rhombohedral VPbF6 in R-3m, #166 by SevenNet-l3i5 (machine-learned potential) => c11 63.43 GPa, c12 69.01 GPa, c13 43.42 GPa, c33 112.2 GPa, c44 0.39 GPa
cubic AgTi in Pm-3m, #221, on the lattice of TiCo by PET-OMat-S (machine-learned potential) => c11 320.1 GPa, c12 371.8 GPa, c44 141.0 GPa
rhombohedral Al4Ni3 in R-3m, #166 by MACE-MPA-0 (machine-learned potential) => c11 93.36 GPa, c12 98.22 GPa, c13 86.14 GPa, c33 144.5 GPa, c44 50.12 GPa
tetragonal LiNaFr2Se2 in P-4m2, #115, on the lattice of Fr2NaLiTe2 by PET-MAD-S 1.6 (machine-learned potential) => c11 17.49 GPa, c12 1.96 GPa, c13 -1.79 GPa, c33 -16.73 GPa, c44 2.44 GPa
tetragonal ZnMg2Ge2O7 in P-421m, #113 by rigid-ion Morse (force field) => c11 49.54 GPa, c12 75.00 GPa, c13 0.74 GPa, c33 47.11 GPa, c44 -3.48 GPa
hexagonal In2CN2O2 in P63/mmc, #194 by MACE-MPA-0 (machine-learned potential) => c11 140.1 GPa, c12 143.5 GPa, c13 114.3 GPa, c33 205.1 GPa, c44 16.53 GPa
trigonal Zn2CaO3 in P3m1, #156 by GGA-PBEsol => c11 159.1 GPa, c12 94.66 GPa, c13 76.39 GPa, c33 202.1 GPa, c44 -4.00 GPa
Au5Cu4Bi in P3m1 by PET-OMAD-S (machine-learned potential) => c11 153.8 GPa, c12 132.2 GPa, c13 91.85 GPa, c33 173.8 GPa, c44 16.42 GPa
cubic SnTiCa2O6 in Fm-3m, #225 by MACE-MPA-0 (machine-learned potential) => c11 310.5 GPa, c12 93.37 GPa, c44 -316.1 GPa
tetragonal BiTaMg in P4/nmm, #129 by GGA-PBEsol (remark: doubtful: the cell is unstable against strain in DFT) => c11 84.67 GPa, c12 109.0 GPa, c13 46.69 GPa, c33 126.5 GPa, c44 11.03 GPa
trigonal Ti2C in P-3m1, #164 by PET-MAD-S 1.6 (machine-learned potential) => c11 315.3 GPa, c12 88.86 GPa, c13 50.32 GPa, c33 284.2 GPa, c44 -23.83 GPa
trigonal SiSb4Se7 in P-3m1, #164, on the lattice of SiSb4Te7 by r2SCAN+rVV10 => c11 50.98 GPa, c12 5.97 GPa, c13 -5.49 GPa, c33 -7.81 GPa, c44 2.47 GPa